Ti2Mn3Sb2 (space group R3m) was studied in DFT-r2SCAN, where its average QTAIM charge of Ti equals 0.99 e, its average QTAIM charge of Mn equals -0.01 e and its average QTAIM charge of Sb equals -0.97 e.
Within DFT-r2SCAN, Na2Cr3NbSe8 (space group P2/m) is found to have an average QTAIM charge of Na of 0.86 e, an average QTAIM charge of Cr of 1.26 e, an average QTAIM charge of Nb of 1.89 e and an average QTAIM charge of Se of -0.92 e.